First-principles data

Within r²SCAN, Si(110) covered by MoSi2, with segregated As is found to have an interface energy of 1.62 J/m².